{"formula": "InGa5NP4As", "sg": "R3", "xc": "WC", "remark": "doubtful: it includes the strain energy of another functional's geometry", "energy of mixing from In6NP4As and Ga6NP4As in the R3 structure [meV/atom]": 2.992}